DFT results

Compound, Symmetry, System, Method, Remark, Result
(10-10)-oriented CaPd2Sn surface, P63/mmc, t_film = 3.9 Å, vdW-DF-C09, -, WF 3.08 eV
MnNi6Zn, P-6m2, -, PBEsol+DMFT, -, maximum dynamically screened moment of a d shell in the paramagnetic state 3.387 Bohr magnetons; instantaneous d-shell moment (maximum over sites) 3.574 Bohr magnetons
Sr3FeCu2O9, P-3, "neutral vacant strontium site (site 2 of 2), 45-atom supercell", HSE06, doubtful, net spin magnetization integrated over the cell 14.22 Bohr magnetons; largest atomic spin magnetic moment 2.679 Bohr magnetons
Ti2GaSn3, Pm, -, PBEsol, -, atomic volume 19.2 Å³/atom
SnGe5SSe5, Pm, -, r2SCAN, doubtful, lattice constant c 10.74 angstrom
MnFe3Zn2Al2, Fmmm, -, r2SCAN, -, mean Mn–neighbor distance (12 nearest neighbors) 2.635 angstrom
ZrRhAg2, I4/mmm, -, HSE06, -, calculated bandgap 0.00 eV
(010)-oriented ScZrZn2 surface, Cmcm, t_film = 9.3 Å, BEEF-vdW, -, calculated bandgap 0.00 eV
CrPd9Ag2, P4/mmm, "Cu substituting for Pd (site 1 of 4), 1 in 18", GAM, not the ground state, average DOS within approximately ±0.4 eV of the Fermi level 1.030 states/eV per atom; DOS spin polarization near EF 25.18 %; net spin magnetization integrated over the cell 6.637 Bohr magnetons; largest atomic spin magnetic moment 3.178 Bohr magnetons
ZrAuGa, -, "(110) film, about 13 Å thick", HSE12+SOC, -, electron affinity χ 4.08 eV
Sc3HfC2S2, P3m1, -, PET-OMat-S (machine-learned potential), -, lowest optical-branch frequency at the BZ center (negative for an imaginary mode) 91.03 cm-1
(10-10)-oriented SrSiV2O8 surface, P-3, t_film = 4.6 Å, WC, -, electron affinity χ 5.36 eV
In4Au8Bi3Sb, Fmm2, -, r2SCAN, -, mean Sb–neighbor distance (6 nearest neighbors) 2.846 angstrom
Ca3Ga2Ge2, Immm, -, r²SCAN+SOC, -, average DOS within approximately ±0.2 eV of the Fermi level 0.236 states/eV per atom
(001)-oriented Ti2TaCo3 surface, Imma, t_film = 11.8 Å, r2SCAN, -, average DOS within approximately ±0.2 eV of the Fermi level 0.942 states/eV per atom
(100)-oriented Mg2CdZn2S5 surface, I-4m2, t_film = 7.8 Å, HSE06, -, calculated bandgap 3.40 eV